Q: What does DFT (LDA) give for CdCrF6 (R-3)?
A: The magnetic moment per atom is 0.25 μB per atom.

Task: estimate the DFT (PBEsol) result for Cu2CoCrO4 (P-3m1, No. 164) (spins parallel).
Answer: magnetic moment per atom 0.38 μB per atom

Q: What does DFT (r2SCAN) give for MnWB (P4/mbm, No. 127) (remark: doubtful)?
A: The magnetic moment per atom is 0.65 μB per atom.

Q: What does DFT (PBEsol) give for Co3N (P6322) (-1.5% biaxial strain in the (11-20) plane, other dimensions held) (remark: doubtful)?
A: The magnetic moment per atom is 0.57 μB per atom.

Task: estimate the r²SCAN+SOC result for CrSn2 (P6222, No. 180) (-1.5% biaxial strain in the (0001) plane).
Answer: magnetic moment per atom 1.01 μB per atom

Q: What does PBEsol+U give for TiIrO3 (R-3m, No. 166)?
A: The magnetic moment per atom is 0.16 μB per atom.

Task: estimate the BEEF-vdW result for IrCo5 (P-62m, No. 189).
Answer: magnetic moment per atom 1.41 μB per atom

Q: What does DFT (PBEsol) give for MnFePtNi (Pmmm, No. 47) (remark: doubtful)?
A: The magnetic moment per atom is 1.52 μB per atom.

Task: estimate the DFT (PBEsol) result for UFeGa (P-62m, No. 189) (+2.4% uniaxial strain along [0001], other dimensions held).
Answer: magnetic moment per atom 0.23 μB per atom

Q: What does DFT (PBEsol) give for PdCo3B2 (Fmm2, No. 42)?
A: The magnetic moment per atom is 0.45 μB per atom.

Task: estimate the DFT (LDA) result for tetragonal iron hemiboride.
Answer: magnetic moment per atom 0.73 μB per atom
Measurements on it find a saturation moment per atom of 1.28 μB (Al2Cu type, bulk magnetic measurements).

Task: estimate the r²SCAN+rVV10 result for K2ZnCoH6 (P-3m1).
Answer: magnetic moment per atom 0.10 μB per atom